DFT results

crystal & symmetry & system & theory & energy relative to the unstrained cell [meV/atom] & mean in-plane stress, positive in tension [GPa] \\
\hline
α-strontium metasilicate & No. 15 & (100)-plane biaxial strain: +1.6%, cell clamped out of plane & PBEsol & 4.375 & 2.849 \\